Computed values

PtCu2Al (P4/mmm), neutral Pt-on-Cu antisite, 32-atom cell, from the pure elements | r2SCAN | ΔE_f: -0.89 eV
SrBeAsH (P3m1), (11-20) surface, 5.9 Å film | MS-B86bl (remark: doubtful: it includes the strain energy of another functional's geometry) | surface energy γ: 0.68 J m-2
Ca₅Mg(112̄0) (P6̄m2), t_film = 3.8 Å | HSE06 | density of electronic states g(E) within roughly 0.2 eV on either side of the Fermi level: 1.097 states/eV per atom
Ga₂AlP₂As (P3m1), neutral P antisite on the As site (next to 1 Al and 3 Ga), supercell size: 36 atoms | evGW0@r²SCAN | computed largest energy gap near the Fermi level: 1.994 eV | computed energy of the lowest unoccupied state relative to the highest occupied state: 1.994 eV
HfNi2Si2 (I4/mmm), Ta substituting for Hf, 1 in 9 | PBEsol | density of electronic states g(E) within roughly 0.4 eV on either side of the Fermi level: 0.537 states/eV per atom
Nb₂MoCu (P4/mmm), neutral Nb antisite on the Cu site, 32 atoms per supercell, pure elements as reference | HSE06 (remark: doubtful: it includes the strain energy of another functional's geometry) | ΔE_f: 0.21 eV
tetragonal lead titanate (P4mm) | GW (G0W0@HSE06) | lowest photon energy hν with α ≥ 10 μm⁻¹: 4.896 eV | reflectance (589 nm): 16.68 % | n at 589 nm: 2.381 | extinction coefficient κ (λ = 589 nm): 0.000 | n at 193 nm: 3.057 | extinction coefficient κ (λ = 193 nm): 1.421; vs observed: refractive index = 2.75 (tetragonal, at 589 nm)
Pb4S3Se (P21/m), (010) surface, 4.2 Å film | LDA | IP: 5.02 eV
Rb₂ReI₆(1 1 1) (Fm3̄m), t_film = 6.5 Å | LDA (remark: not the ground state) | conduction band minimum below the vacuum level: 4.81 eV
Ti₃W₂Zn (P4/mmm) | PET-OMat-S (machine-learned potential) | formation energy: -0.05 eV atom⁻¹
CaSc₄Zn₅(1 0 1) (P4/mmm), t_film = 9.9 Å | r2SCAN | density of electronic states g(E) within roughly 0.2 eV on either side of the Fermi level: 0.916 states/eV per atom
NiAgCu₂Al₆ (Cm), neutral Ag antisite on the Al site (site 3 of 6), supercell size: 30 atoms | r²SCAN+rVV10 | density of electronic states g(E) within roughly 0.4 eV on either side of the Fermi level: 0.210 states/eV per atom